Simulation summary

With DFT (r2SCAN), we obtain for Cd1 Li1 Rb1 Se2 [#119] (remark: without LO-TO splitting) a highest optical phonon frequency at Γ of 314 1/cm.